Ge1 Mg4 Mn4 Si3 (I4mm) by GGA-PBEsol (remark: not the ground state) → net spin moment 0.56 μB per atom